First-principles data

AM05 predicts that Ba₂Sr₂O₃ (space group #35) (remark: doubtful) has an electron effective mass of 0.31 electron masses.

r2SCAN+D3(BJ) gives a nanosheet of InBiS (space group #12) (5 layers) an electron effective mass of 0.16 electron masses.

PBEsol predicts that perovskite YGaO3 (space group Pnma) has an electron effective mass of 0.46 electron masses.

HSE06 predicts that BaSr3S4 (space group P4/mmm) has an electron effective mass of 0.43 electron masses.

r2SCAN gives Ba₃SrSn₂Te₆ (space group #1) (remark: doubtful) an electron effective mass of 0.33 electron masses.

mBEEF predicts that Ba₄SbAsH₂ (space group #74) has an electron effective mass of 0.31 electron masses.

HISS gives a nanosheet of Sn₃Pt₂S₁₀ (space group #12) (1 layer) (remark: doubtful) an electron effective mass of 0.57 electron masses.

PBEsol gives BaSrGa₂F₁₀ (space group #5) an electron effective mass of 0.60 electron masses.

SCAN+rVV10 predicts that MnAlSi (space group Pnma) (remark: doubtful) has an electron effective mass of 1.08 electron masses.

BLYP predicts that Cs₂Cd₂SPo₂ (space group #12) has an electron effective mass of 0.16 electron masses.

rVV10 gives a nanosheet of ZrPt₄S₅Se₅ (space group #8) (2 layers) an electron effective mass of 0.59 electron masses.

r2SCAN predicts that CsScCdCl₆ (space group #149) (remark: doubtful) has an electron effective mass of 2.11 electron masses.

HISS gives a nanosheet of ScBiSb₂Se₆ (space group #8) (2 layers) an electron effective mass of 0.20 electron masses.

r2SCAN+D3(BJ) predicts that Bi4Te3S3 (space group Pmn21) has an electron effective mass of 0.29 electron masses.

r2SCAN predicts that FrAgSnCl₅F (space group #1) has an electron effective mass of 0.90 electron masses.

TASK gives NaAcPb₂Se₃S (space group #44) an electron effective mass of 0.31 electron masses.

PBEsol+U gives SnPbTi₂O₆ (space group #107) (remark: doubtful: it relaxed to a cell whose proportions differ from the given one's by over 8%) an electron effective mass of 1.01 electron masses.

r2SCAN+D3(BJ) gives a nanosheet of Bi₂PoSe₂ (space group #160) (2 layers) an electron effective mass of 0.09 electron masses.

HISS predicts that a nanosheet of In₂SSe₂ (space group #12) (1 layer) has an electron effective mass of 0.46 electron masses.

HISS+SOC predicts that a nanosheet of Mo₂Se₃Te (space group #12) (2 layers) has an electron effective mass of 0.58 electron masses.

r2SCAN predicts that Pb8Se3Te4S (space group Pm) has an electron effective mass of 0.19 electron masses.

rev-vdW-DF2 gives Hf₂Zr₂S₇Se (space group #8) (remark: doubtful) an electron effective mass of 0.56 electron masses.

LDA gives SrMg₂I₆ (space group #12) an electron effective mass of 0.38 electron masses.

r2SCAN predicts that Li₂ZnSi (space group #216) has an electron effective mass of 0.41 electron masses.